Crystal, Space group, System, Theory, Remark, Result
amorphous HfO₂ with 6.7 OH/nm², -, "reaction [C2H3O2]* + Hf(OtBu)4 → OtBu* + [C2H3O2]Hf(OtBu)3* (Hf(OtBu)4 = tetrakis(tert-butoxo)hafnium) at a full inhibitor layer of acetic acid (bound by AcOH + OH* → C2H3O2* + H2O; 6.7 per nm²), less one molecule per cell,, 1.19 nm² cell, gas at 10 Pa", transition-state theory on r2SCAN+rVV10, "not checked against measurements; crowded by its periodic images; from a constrained structure, not a true saddle; one patch of a glass that a learned potential made; other bonds change too; with estimated vibrations", log10 of the prefactor of the reaction from the adsorbed state in s⁻¹ (250 °C) 13.1; log10 of the rate constant of the reaction from the adsorbed state in s⁻¹ (250 °C) -4.6
(O₂)_i in a-GaZnO (Ga:Zn = 1:2), -, "at a site beside a void where it rests at charge 0 as a triplet O2 molecule, with O bonded to no metal, and O bonded to no metal", HSE06 (relaxed in HSE06), "a learned potential made the glass; not checked against measurements, and a related check on crystals missed; one site in one model", transition level below conduction band (0/-1) 0.63 eV
fifth transition state in the aqueous cleavage of the Si-N bond of Si(NH2)2F-NHSiH3 (a cluster model of silicon nitride) by HF with H3O⁺, -, "3 further explicit waters, etchant at 1 mol/L, its parts already together, associative path; at this point: Si-N breaks", ωB97M-V/SMD//B3LYP-D4, -, Si-N Wiberg bond order (bond to the leaving group) 0.04; intrinsic atomic orbital charge on the central Si 1.95 e; intrinsic atomic orbital charge on the leaving N -1.03 e
In₂O₃ (amorphous), -, "O atom (neighbours In at 2.09 Å (which has 5 O), In at 2.12 Å (6 O), In at 2.17 Å (6 O), In at 2.30 Å (5 O); 2.61 Å from the defect) at interstitial H (charge -1; as H on metal; nearest metals In at 1.9 Å, In at 2.0 Å, In at 2.9 Å, In at 3.1 Å and In at 3.1 Å)", LAK ΔSCF on r2SCAN geometries, "not checked against measurements; a learned potential made the glass; usually not the lowest form at this charge; without the cell's charged background, about 0.2 eV higher per unit of positive charge", core-level O 1s binding-energy shift (relative to its element's mean in the defect-free film) 0.08 eV
Si, -, "Sb(Si)-Clᵢ complex, net spin 0 μB at charge +2 and 1 μB at charge +1", HISS, one charge is never the lowest (negative U); the pair isn't bound at some charges; such values missed their lab check, "relaxation energy (charge +2, from the geometry of charge +1) 0.38 eV; Huang Rhys factor (charge +2, from the geometry of charge +1) 14; effective phonon energy (charge +2, along the +2/+1 configuration coordinate) 28 meV; effective phonon energy (charge +1, along the +2/+1 configuration coordinate) 18 meV; emission width at 0 K (hole capture at charge +1) 0.23 eV"
bare Ru(0001), -, "reaction Hf(NMe2)4 → Hf(NMe2)3* + NMe2* (Hf(NMe2)4 = tetrakis(dimethylamido)hafnium) at a full inhibitor layer of thiophene (bound by thiophene → C4H4S*; 2.5 per nm²), 1.57 nm² cell", r2SCAN+rVV10, "not checked against measurements; from a constrained structure, not a true saddle", "transition-state energy (relative to the separated reactants) 1.63 eV; activation barrier (from the adsorbed state) 2.67 eV; shift of the transition-state energy by the inhibitor (inhibited less uninhibited surface, each at its best site) 4.83 eV"
gas-phase reaction InCl2(O2CH) → InHCl2 + CO2, -, -, transition-state theory on PBE0-D3(BJ), not checked against measurements, log10 of the high-pressure rate constant in s⁻¹ (200 °C) -2.9; log10 of the high-pressure rate constant in s⁻¹ (300 °C) 0.0; log10 of the high-pressure rate constant in s⁻¹ (400 °C) 2.1
isolated W⁰–W⁰ atom pair, -, "lowest electronic state found, the interaction energy over the bare nuclei's repulsion", scalar-relativistic r2SCAN, not checked against measurements, screening function (0.45 Å apart) 0.0413; screening function (0.5 Å apart) 0.0322; screening function (0.6 Å apart) 0.0196; screening function (0.7 Å apart) 0.0123; screening function (0.8 Å apart) 0.00789; screening function (0.9 Å apart) 0.00512
amorphous In-Ga-Zn-O (In:Ga:Zn = 1:1:2), -, "In atom (with a share of the trapped electrons; neighbours O at 2.14, 2.20, 2.31 and 2.34 Å; nearest metal Zn at 2.75 Å; 1.69 Å from the defect) at an O vacancy holding one H (charge -1; as H on metal; the missing O was bonded to 2 In and 2 Zn; nearest metals In at 1.7 Å, Zn at 1.9 Å, Zn at 2.0 Å, Zn at 2.6 Å and Zn at 3.3 Å)", LAK ΔSCF on r2SCAN geometries, "not checked against measurements; a learned potential made the glass; it may ionize in a larger cell; metals trap two of the electrons, and in HSE06 such forms are almost never as stable as charge +1; includes a lasting rearrangement of the glass; without the cell's charged background, about 0.2 eV higher per unit of positive charge", core-level In 3d binding-energy shift (relative to its element's mean in the defect-free film) -0.20 eV
(110) surface of molybdenum with a 2×1 superstructure of oxygen in threefold hollows at half-monolayer coverage, -, "F atom (bonded to B; one of 2 alike) of intact adsorbed BF3, coverage 0.89 per nm²", r2SCAN ΔSCF on r2SCAN+rVV10 geometries, "its lab check passed, but had no case like this", "core-level F 1s binding energy (from the Fermi level, calibrated to one measured line) 685.74 eV"
N-for-O substitution in amorphous Ga-Zn oxide with 2 Ga to every 1 Zn, -, "charge 0, with N bonded to Ga at 1.91 Å, Ga at 1.94 Å, Ga at 1.97 Å", r2SCAN, a learned potential made the glass, Bader charge of that N -1.20 e
"first transition state in the aqueous oxidation of the Si-Si bond of SiH2-Si on an edge of a ten-atom cage cut from silicon and capped with H, as on a (100) face (a cluster model of silicon) by HO2⁻", -, "3 further explicit waters, etchant at 1 mol/L, multistep oxidation; at this point: Si-O forms", B3LYP-D4/C-PCM, -, Si-Si distance (bond to the leaving group) 2.389 Å; magnitude of the imaginary frequency 78 cm-1; Si-O distance (forming bond) 2.495 Å; angle between the forming bond and the bond to the leaving group 174 degrees
monoclinic ordered Hf₀.₅Zr₀.₅O₂, "Pc, monoclinic", "Al(Hf)-Hᵢ complex, polar orthorhombic phase, Hf and Zr in alternate (001) planes, charge -2", r2SCAN, "such values missed their lab check, which had only other elements", initial-state Hf 4f binding-energy shift from the perfect crystal (one atom 2.5 Å from the defect's centre) -0.04 eV; initial-state Zr 3d binding-energy shift from the perfect crystal (one atom 2.6 Å from the defect's centre) -0.43 eV; initial-state Hf 4f binding-energy shift from the perfect crystal (one atom 2.8 Å from the defect's centre) -0.43 eV; initial-state Zr 3d binding-energy shift from the perfect crystal (one atom 3.3 Å from the defect's centre) -0.42 eV; initial-state Hf 4f binding-energy shift from the perfect crystal (one atom 3.7 Å from the defect's centre) -0.11 eV
quartz (SiO₂), "P3₂21, trigonal", "P(Si)-V(O) complex, in its lowest form at each charge", HSE06, not checked against measurements, "relaxation volume (charge +1, Fermi level at the valence band top) -28.9 Å³; relaxation volume (charge +1, Fermi level at the conduction band bottom) -12.1 Å³; slope of the formation energy with tensile biaxial strain in the (001) plane (charge +1, Fermi level at the valence band top) 106 meV/%; slope of the formation energy with tensile strain under uniaxial stress along [100] (charge +1, Fermi level at the valence band top, minimum over orientations) 20 meV/%; slope of the formation energy with tensile strain under uniaxial stress along [100] (charge +1, Fermi level at the valence band top, maximum over orientations) 96 meV/%"
fcc Cu(111) / 1 atomic plane of bcc Mo(110) / fcc Cu(111) junction, -, "listed from the bottom up, matched at 10:8:10 surface cells, strained by up to 1.1%, each crystal's close-packed rows turned from the last one's by 6° then 6°, the two leads aligned", RPBE, the same calculation in r2SCAN missed its lab check; an idealized interface, work of adhesion (between the Mo and the upper Cu) 3.08 J/m²
aqueous cleavage of the Si-O bond of Si(CH3)3-OSiH3 (a cluster model of a low-k organosilicate) by water (helped by NH4⁺), -, "3 further explicit waters, etchant at 1 mol/L, direct path with no adduct", ωB97M-V/SMD//B3LYP-D4, this method missed its lab check, "Gibbs energy barrier at 25 °C (largest rise from the reactants or any minimum reached first) 120.0 kJ/mol; log10 of the Eyring rate per bond in s⁻¹ (25 °C, 1 mol/L of etchant) -8.2; log10 of the second-order Eyring rate constant per bond in L mol⁻¹ s⁻¹ (25 °C, dilute limit) -8.2"
TiC, Fm-3m, Mn on Ti's site, optB86b-vdW on r2SCAN geometries, not checked against measurements, solution energy (against bulk Mn and bulk Ti) 2.58 eV
beta-Si₃N₄, -, "Se(N) center, 2c (on the threefold axis) N site, charge +1, no free-carrier scattering, 1e20 defects/cm³", r2SCAN + T-matrix and Boltzmann transport, this method missed its lab check on dopants that give free carriers; the defect's scattering is probably a little low; this method makes the pure crystal's conductivity far too high, lattice thermal conductivity at 300 K (perpendicular to c) 63.6 W/(m K); lattice thermal conductivity at 300 K (along c) 132 W/(m K)
LaRu2P2, I4/mmm, r2SCAN structure, HSE06 + Boltzmann transport with a constant relaxation time, the same calculation in r2SCAN missed its lab check on Hall coefficients for a constant mean free path, ordinary weak-field Hall coefficient at 295 K (negative if electron-like) (field along a) 2.31 ×10⁻¹⁰ m³/C; ordinary weak-field Hall coefficient at 295 K (negative if electron-like) (field along c) -4.70 ×10⁻¹⁰ m³/C; ordinary weak-field Hall coefficient at 295 K (negative if electron-like) (averaged over directions) -0.024 ×10⁻¹⁰ m³/C
InGaZnO₄ (amorphous), -, "In atom (bonded to 6 O; 3.91 Å from the defect) (the lower in coupling of 2 such) at an O vacancy holding one H (charge -1; as H on metal; the missing O was bonded to 2 In and 2 Zn; nearest metals In at 2.0 Å, Zn at 2.0 Å, In at 2.5 Å, Zn at 2.8 Å and Ga at 3.6 Å)", r2SCAN, "such values missed their lab check, which had only other elements; a learned potential made the glass; it may ionize in a larger cell; metals trap two of the electrons, and in HSE06 such forms are almost never as stable as charge +1; the sign means little, as η is near 1", quadrupole coupling C_Q of ¹¹⁵In 106 MHz; field-gradient asymmetry η 0.97
trigonal niobium nitride Nb₂N, "P3̄1m, trigonal", copper interstitial migration, HSE06 on r2SCAN geometries, not checked against measurements; a hybrid on so coarse a k-mesh is unreliable in a metal, migration barrier (within the (001) plane) 1.34 eV
dissociation of RuCl₂Br into RuClBr and Cl in the gas phase, -, -, r2SCAN-D4//ωB97X-D3(BJ), not checked against measurements, bond dissociation energy at 0 K 2.87 eV
"thermal ALD of CoSi2 on Si-terminated CoSi2(111) from Co(CO)3(NO), then SiH4, then H2", -, "doses: 10 Pa for 2 s then 100 Pa for 10 s then 100 Pa for 10 s, with 5 s purges", a mean-field microkinetic model on r2SCAN+rVV10//rev-vdW-DF2 (worse than guessing on published processes), "this model missed its lab check; the model has no sink for the precursor's carbon, so any that stays limits growth; self-limited growth, with solid Si3N4 favoured", net Co growth per cycle (400 °C) 0.45 atoms/nm²; net Si growth per cycle (400 °C) 0.89 atoms/nm²
the 180° domain wall on (10-10) in wurtzite MgSe, -, "the zigzag inversion boundary IDB*, at +3% biaxial strain across the polar axis", r2SCAN, not checked against measurements, wall energy 55.7 mJ/m²; barrier for the whole wall to move one step 125.2 mJ/m²; change in polarization across the wall 89.7 μC/cm²
amorphous Al₂O₃ with 7.2 OH/nm², -, "tetrakis(dimethylamido)molybdenum adsorbed on a full inhibitor layer of aniline (bound by aniline + OH* → C6H6N* + H2O; 4.5 per nm²), 1.11 nm² cell, gas at 10 Pa", transition-state theory on rev-vdW-DF2//r2SCAN+rVV10, not checked against measurements; one patch of a glass that a learned potential made; the slab has a lower form; with estimated vibrations, "log10 of the equilibrium fractional coverage by the intact molecule, ignoring reactions (250 °C) -10.0"
"aqueous-phase rupture of the Si–O linkage in Si(OH)₂F-OSiH₃, a cluster mimicking SiO₂, by HF₂⁻ in the presence of NH₄⁺", -, "3 further explicit waters, etchant at 1 mol/L, its parts already together, associative path", ωB97M-V/SMD//B3LYP-D4, this method missed its lab check, electronic energy of the reactant complex relative to the separated reactants -54.6 kJ/mol; electronic energy of the first transition state relative to the separated reactants (Si-F forms and H transfer) -36.1 kJ/mol; electronic energy of the intermediate relative to the separated reactants (adduct) -61.6 kJ/mol; electronic energy of the second transition state relative to the separated reactants (Si-O breaks and H transfer) -33.2 kJ/mol; electronic energy of the product complex relative to the separated reactants -75.7 kJ/mol
reaction of adsorbed hfac with adsorbed H₂O₂ to give adsorbed Hhfac and adsorbed OOH on Rh(111), -, "Hhfac: hexafluoroacetylacetone (enol), hfac: hexafluoroacetylacetonate", rev-vdW-DF2, this method missed its lab check; a lower minimum lies just before the saddle, activation barrier from the separately adsorbed reactants 0.14 eV
gas-phase dissociative ionization e⁻ + CF3COMe → CF3CO⁺ + CH3 + 2 e⁻, -, "parent molecule: 1,1,1-trifluoroacetone", B2GP-PLYP-D3(BJ)//ωB97X-D3(BJ), this method's mean absolute error is over its lab check's limit, thermochemical threshold energy at 0 K 12.30 eV
amorphous phase of ZrO₂, -, "one Ne atom, at one cell's bottleneck, in a ring of 4 Zr and 4 O atoms, centred 1.53 Å from the nearest atom of the undisturbed glass, closest contact Ne to O 2.11 Å", r2SCAN+rVV10, a learned potential made the glass, length of the hop over the barrier 5.8 Å; largest net move of an atom of the glass in the hop over the barrier 0.3 Å; barrier of that single hop from its shallower side (at coarser settings) 2.23 eV; barrier of that single hop from its deeper side (at coarser settings) 2.42 eV
second intermediate in the aqueous oxidation of the Ge-Si bond of Ge(SiH3)(OH)2-SiH3 (a cluster model of SiGe) by peracetic acid, -, "3 further explicit waters, etchant at 1 mol/L, multistep oxidation; at this point: with the bond whole", B3LYP-D4/C-PCM, -, Ge-Si distance (bond to the leaving group) 2.479 Å
clean Mo(110) surface versus an a-TiO₂ surface with 4.1 OH groups per nm², -, "initial uptake of bis(ethylbenzene)molybdenum with no inhibitor, precursor at 10 Pa", transition-state theory on optB88-vdW//r2SCAN+rVV10 (no better than guessing on published processes), "r2SCAN+rVV10 missed its lab check on sticking probabilities; first steps on ideal surfaces, not a film's selectivity; one patch of a glass that a learned potential made; this approach missed its lab check on selectivity; uptake on Mo(110) may be too high; uptake on TiO2 may be too low", log10 of the uptake rate on Mo(110) over that on TiO2 (150 °C) 0.0
gas-phase dissociative ionization e⁻ + Si(CH2SiMe3)F3 → SiF3⁺ + CH2SiMe3 + 2 e⁻, -, -, ωB97M-V//ωB97X-D3(BJ), not checked against measurements, thermochemical threshold energy at 0 K 13.50 eV